Formula	Space group	Case	Functional	Remark	Activation energy for vacancy-mediated diffusion at equilibrium, referenced to the most stable site [eV]
W	Pm-3n, #223	solute Sc atoms	PBEsol on r2SCAN geometries	the same calculation in r2SCAN missed its lab check on differences between solutes	6.55
Ag	Fm-3m	dissolved Ir	RPBE on r2SCAN geometries	the same calculation in r2SCAN missed its lab check on differences between solutes	2.02
Zr	P6_3/mmc, #194	solute Be atoms	RPBE on r2SCAN geometries	the same calculation in r2SCAN missed its lab check on differences between solutes	2.95
Al	Fm-3m, #225	solute Ni atoms	optB86b-vdW on r2SCAN geometries	the same calculation in r2SCAN missed its lab check on differences between solutes	1.38